Computed values

When Mn2GaB2 [Cmmm] is calculated with r2SCAN, the mean atomic volume is 10 Å³/atom.